| Crystal | Case | Theory | Remark | Result |
|---|---|---|---|---|
| β-Si3N4(0001) with 6.0 NH2 and 6.0 NH per nm² | reaction N-H* + Si3H8 → N-SiH2(SiH3)* + SiH4 (first ligand exchange), 1.50 nm² cell | r2SCAN+rVV10 | - | zero-point correction to the adsorption energy before reaction 0.03 eV; zero-point correction to the reaction energy (from the separated reactants to the separated products) -0.08 eV |
| Ge(100)-(2×1), with one Br on each dimer atom | etch step (*Ge)GeBr3 + HBr(g) → *GeH + GeBr4(g) (HBr breaking the last Ge-Ge back bond; once the site has reacted with 2 HBr), 1.28 nm² cell | r2SCAN+rVV10 | includes the strain of a crowded layer | zero-point correction to the adsorption energy before reaction 0.02 eV |